DFT results

crystal; space group; system; lab value; theory; remark; result
Lu3BiMo2O12; No. 3; (001) face; -; r2SCAN+U; -; surface energy 1.45 J m⁻²
Ba2Ta15O32; R-3; -; -; r²SCAN; -; net magnetization 0.00 μB per atom
Ca4MgS5; No. 139; -; -; r2SCANh; -; average volume per atom 22.1 Å³ per atom
Al4SiO8; No. 12; -; -; r²SCAN; -; r2SCAN-calculated ε_inf 2.91
Be2TaBO6; Ibam; -; -; r²SCAN; -; average volume per atom 9.4 Å³ per atom
CsIn2SbAs; No. 107; (105) face; -; r²SCAN; -; surface energy 0.25 J m⁻²
ScGa2; No. 63; (112) face; -; r2SCAN+rVV10; -; surface energy 1.28 J m⁻²
ZnGa2ON2; P3m1; -; -; G₀W₀@r2SCAN; -; calculated smallest vertical QP gap minus fundamental QP gap (G₀W₀ without e–h interaction) 0.00 eV
ZnCo3S4; No. 156; -; -; r²SCAN; -; bulk modulus K 74 GPa
CaGeBi; Cmcm; -; -; rev-vdW-DF2; -; average volume per atom 27.2 Å³ per atom
LaBiAl2O6; No. 146; -; -; r2SCANh; without LO-TO splitting; highest phonon wavenumber at q = 0 (without LO–TO splitting) 766 cm⁻¹
Ta3Ru2; Cmmm; -; -; r²SCAN; -; "shear modulus 85 GPa; Young's modulus (Y) 229 GPa"
Si; No. 74; -; Si (cubic diamond, Fd-3m): bulk modulus = 98 GPa (298 K); r²SCAN; -; bulk modulus K 92 GPa
TiTa3N4; No. 221; -; -; r²SCAN; -; reflectance contrast between polarisations at 555 nm 0 points
InSe; No. 9; -; InSe (phase not stated): formation enthalpy = -28.2 kcal/mol (298 K, combustion calorimetry); r²SCAN; -; formation energy -0.56 eV/atom
CoMn3N4; No. 12; -; -; r²SCAN; -; formation energy -0.39 eV/atom